Calculated properties

Calculations on InCuGa2O4 (space group P-6m2) (under biaxial strain of +1.6% in the (10-10) plane) with PBEsol yield a total energy per atom referenced to zero strain of 6.155 meV per atom and a mean in-plane stress σ_∥ (positive = tensile) of 5.309 GPa.